Calculated properties

When an O atom (bonded to C) of intact adsorbed CoCp(CO)2 on fluorinated monoclinic HfO2(-111), with 18.3 F per nm² (coverage 0.76 per nm²) is calculated with r2SCAN on r2SCAN+rVV10 geometries (remark: the surface is metastable, as it has a lower form; a bond of the surface opens), the Bader charge of O (ground state) is -1.13 e, the Bader charge of O (with the core hole, counting its charge) is -0.66 e and the adsorbate's gain of Bader electrons with the core hole (which overstates the charge transfer) is 0.07.
When a surface O atom (bonded to H and Si, and to Fe of the adsorbate; donating an H bond to O; 0.3 Å below the adsorbate-free surface's top heavy atom) beside the adsorbed product of the step Fe(CO)5 → Fe(CO)4* + CO on (101) surface of α-cristobalite SiO2 with a single-silanol density of 4.9 nm⁻² (coverage 0.61 per nm²) is calculated with r2SCAN on r2SCAN+rVV10 geometries (remark: the product may have lower forms; less sure, as electrons probably drifted into a level that the hole pulls down), the Bader charge of O (with the core hole, counting its charge) is -0.89 e.